Computed values

| Crystal | Method | Remark | Harmonic Gibbs free energy of adsorption at 10 Pa and 200 °C [eV] | Harmonic Gibbs free energy of adsorption at 10 Pa and 300 °C [eV] | Harmonic Gibbs free energy of adsorption at 10 Pa and 400 °C [eV] |
|---|---|---|---|---|---|
| adsorbed HN(CH$_3$)$_2$ on Ir(111) | r²SCAN+rVV10//rev-vdW-DF2 | the same calculation in rev-vdW-DF2 missed its lab check on binding energies | -0.46 | -0.20 | 0.06 |
| adsorbed CH$_3$F on Mo(110) | r²SCAN+rVV10//rev-vdW-DF2 | the same calculation in rev-vdW-DF2 missed its lab check on binding energies | 0.59 | 0.79 | 0.99 |
| CO adsorbed on Mo/Si-terminated tetragonal MoSi2(110) | optB88-vdW//rev-vdW-DF2 | the same calculation in rev-vdW-DF2 missed its lab check on binding energies | -0.85 | -0.62 | -0.40 |
| adsorbed H$_2$ on Ru(10-11) | rev-vdW-DF2 | this method missed its lab check on binding energies; some starts fell apart, so it may be short-lived | 0.40 | 0.59 | 0.78 |
| atomic Cl adsorbed on Si-terminated C54-TiSi2(111) | optB88-vdW//rev-vdW-DF2 | the same calculation in rev-vdW-DF2 missed its lab check on binding energies | -2.27 | -2.07 | -1.87 |
| HN(CH$_3$)$_2$ on the Al/Ni-terminated (110) surface of NiAl | optB88-vdW//rev-vdW-DF2 | the same calculation in rev-vdW-DF2 missed its lab check on binding energies | 0.14 | 0.39 | 0.64 |
| NO adsorbed on Rh(211) | RPBE//rev-vdW-DF2 | the same calculation in rev-vdW-DF2 missed its lab check on binding energies | -1.17 | -0.93 | -0.69 |
| CH$_3$CH(CH$_3$)NC(CH$_3$)NC(CH$_3$)CH$_3$ on the Co/Si-terminated (100) surface of CoSi | optB88-vdW//rev-vdW-DF2 | the same calculation in rev-vdW-DF2 missed its lab check on binding energies | -1.08 | -0.74 | -0.39 |
| C2H6 adsorbed on Al-terminated γ-TiAl(110) | r²SCAN+rVV10//rev-vdW-DF2 | the same calculation in rev-vdW-DF2 missed its lab check on binding energies; the slab's lower magnetic state isn't used | 0.75 | 0.94 | 1.11 |